Simulation summary

- β-Si3N4, interstitial O atom, charge -2: r2SCAN distance from O to Si (the 2 nearest Si) 1.76 Å, stretching force constant between O and Si (the 2 nearest Si) 8.3 eV/Å², distance from O to N (the nearest N) 2.27 Å, stretching force constant between O and N (the nearest N) 11.3 eV/Å², distance from O to N (the 2nd nearest N) 2.41 Å, stretching force constant between O and N (the 2nd nearest N) 7.2 eV/Å²
- zinc-blende GeSi (space group F-43m), O on Ge's site, ordered model, neutral, O relaxed off the site, like an interstitial beside a vacancy: r2SCAN distance from O to Si (the 2 nearest Si among the neighbors of O and of its starting site) 1.68 Å, stretching force constant between O and Si (the 2 nearest Si among the neighbors of O and of its starting site) 16.1 eV/Å², distance from O to Si (the 3rd to 4th nearest Si among the neighbors of O and of its starting site) 3.08 Å, stretching force constant between O and Si (the 3rd to 4th nearest Si among the neighbors of O and of its starting site) 0.3 eV/Å²
- diamond cubic Si, substitutional O, charge -1, 1 unpaired electron, O relaxed off the site, like an interstitial beside a vacancy: PBEsol (remark: from a small supercell, whose images affect the defect strongly) distance from O to Si (the 2 nearest Si among the neighbors of O and of its starting site) 1.69 Å, distance from O to Si (the 3rd to 4th nearest Si among the neighbors of O and of its starting site) 2.97 Å